First-principles data

* isolated slab with 5 metal-atom layers built from bulk non-polar Pbcn HfO₂ in the (111) orientation, -1.5% biaxially strained bare slab, indexed to a 4.9 × 5.7 × 5.2 Å cell: r²SCAN+rVV10 (remark: not checked against measurements; the film left that phase as it relaxed, and what it became depends on the search) mean nearest-neighbor cation–anion distance in cation layer 1 from the surface (two-face average) 2.088 Å, mean nearest-neighbor cation–anion distance in cation layer 2 from the surface (two-face average) 2.109 Å, mean nearest-neighbor cation–anion distance in cation layer 3 from the surface (two-face average) 2.111 Å
* unsupported 8-cation-layer (101) slab cleaved from ferroelectric o-ZrO₂ (Pca21), polar c axis, coverage of 3 HCl per 37 Å² on each face: r²SCAN+rVV10 (remark: not checked against measurements; it may have no barrier to the lower form; only metastable) bond length averaged over cation layer 1 counting inward from the face toward which the polarization points 2.243 Å, bond length averaged over cation layer 2 counting inward from the face toward which the polarization points 2.158 Å, bond length averaged over cation layer 3 counting inward from the face toward which the polarization points 2.126 Å, bond length averaged over cation layer 4 counting inward from the face toward which the polarization points 2.127 Å, bond length averaged over cation layer 5 counting inward from the face toward which the polarization points 2.142 Å, bond length averaged over cation layer 6 counting inward from the face toward which the polarization points 2.123 Å